Task: estimate the r²SCAN+rVV10 result for a free-standing (-101) slab of monoclinic (P21/c) ZrO2 with 8 cation layers (3 substitutional (NH)_O per 35 Å² of each surface) (remark: not checked against measurements).
Answer: mean bond length of N bound to 4 cations (inside the film) 2.14 Å and mean Bader charge of N bound to 4 cations (inside the film) -1.68 e

Q: What does r²SCAN+rVV10 give for an unsupported (111) nanosheet comprising 5 cationic layers of orthorhombic Pca21-Hf0.5Zr0.5O2 (c-axis polarization, plane-by-plane Hf/Zr alternation, top and bottom each with 4 NH in place of O per 45 Å² cell) (remark: not checked against measurements)?
A: The average metal–nitrogen bond distance for N bonded to 4 cations at the positively poled surface is 2.10 Å, the average Bader charge of 4-fold coordinated N on the positive polar surface is -1.66 e, the mean bond length ⟨d⟩ between NH and its 3 cation neighbours on the face with positive bound charge is 2.29 Å, the average Bader charge q_B of NH bridging 3 cations on the positively polarised face is -1.26 e, the mean bond length ⟨d⟩ between NH2 and its 2 cation neighbours on the face with positive bound charge is 2.39 Å and the average Bader charge q_B of NH2 bridging 2 cations on the positively polarised face is -0.69 e.